DFT results

Calculations on potassium iodide (KI) (P63/mmc) with DD-r2SCANH with spin-orbit coupling yield a calculated E_gap of 6.46 eV. Measurements on KI (Fm-3m) find a band gap of 6.32 eV (from Wannier series limit, n=1 and 2 lines, optical exciton series).